Calculated properties

Mg$_{2}$CoCuN$_{2}$ in Pmmm; BLYP; density of states within about 0.4 eV of the Fermi energy 0.398 states/eV per atom; largest single-site spin moment (m$_{max}$) 0.967 Bohr magnetons
HfMoSn$_{2}$S$_{8}$ in C2/m; r2SCAN-L; density of states within about 0.4 eV of the Fermi energy 0.455 states/eV per atom
Ca$_{3}$Ag$_{2}$Sn$_{2}$As$_{4}$ in P-3m1; vdW-DF3-opt2; density of states within about 0.4 eV of the Fermi energy 0.151 states/eV per atom
Ni2CuAuSe8 in C2/m; r2SCAN meta-GGA; density of states within about 0.4 eV of the Fermi energy 0.456 states/eV per atom
Zr$_{2}$PdAuGa$_{2}$ in P-3m1, P-3m1 ordered phase, 25% dissimilar pairs; MS-PBEl; density of states within about 0.4 eV of the Fermi energy 0.524 states/eV per atom
GaAl$_{5}$N$_{5}$Sb in P3m1; BEEF-vdW; density of states within about 0.4 eV of the Fermi energy 0.096 states/eV per atom
Eu$_{2}$Au$_{10}$AlGa in P-4m2, in the Ca$_{2}$Au$_{10}$AlGa lattice; r2SCAN meta-GGA; density of states within about 0.4 eV of the Fermi energy 1.124 states/eV per atom; spin polarization near the Fermi level 71.95 %; largest single-site spin moment (m$_{max}$) 6.455 Bohr magnetons
AgGa5 in I4/mcm; TM; density of states within about 0.4 eV of the Fermi energy 0.325 states/eV per atom
FeCo$_{6}$Ga$_{3}$ in P2$_{1}$/m; r2SCAN meta-GGA; density of states within about 0.4 eV of the Fermi energy 0.486 states/eV per atom; spin polarization near the Fermi level -30.56 %; largest single-site spin moment (m$_{max}$) 3.057 Bohr magnetons
TiNbRh$_{2}$Cu in Ama2, in the TiNbCo$_{2}$Cu lattice; HSE06 hybrid DFT; density of states within about 0.4 eV of the Fermi energy 0.501 states/eV per atom
Hf$_{4}$Cr$_{3}$C$_{2}$N$_{5}$ in R3m; rMS-RPBEl; density of states within about 0.4 eV of the Fermi energy 0.322 states/eV per atom; spin polarization near the Fermi level 23.69 %; largest single-site spin moment (m$_{max}$) 2.680 Bohr magnetons
orthorhombic dinickel silicide, -2.25% equibiaxial strain in (100); r2SCAN+rVV10; density of states within about 0.4 eV of the Fermi energy 0.354 states/eV per atom; ΔE vs. the undeformed cell 11.38 meV atom⁻¹; average in-plane stress (σ$_{xx}$ + σ$_{yy}$)/2 (tensile > 0) -7.573 GPa